Calculations on Cs2KLa3Te6 (space group C2/m, monoclinic) with PET-MAD-S 1.6 (machine-learned potential) yield a volume of 42 Å³/atom.